wurtzite GaN in P63mc, Ca on Ga's site next to P on N's site, charge 0, spin 1/2, about C3v symmetry, nucleus: Ga with 4 N at 1.96 to 1.97 Å, 3.06 Å from the atom with the most spin by DD-PBE0 on HSE06 geometries (remark: the isotropic part lacks core polarization) => Fermi contact term for ⁶⁹Ga -8.24 MHz, Ga-69 dipolar hyperfine constant A_dip (A∥ = A_iso + 2A_dip) 0.32 MHz
monoclinic Ga2O3, point defect Mo_Ga, charge 0, spin 3/2, on the Ga site with 6 O at a mean 2.00 Å, about Cs symmetry, nucleus: Ga with 6 O at 1.93 to 2.08 Å, 3.09 Å from the atom with the most spin, mean of 2 alike by HSE06 (remark: the isotropic part lacks core polarization) => Fermi contact term for ⁶⁹Ga 48.3 MHz, Ga-69 dipolar hyperfine constant A_dip (A∥ = A_iso + 2A_dip) 0.85 MHz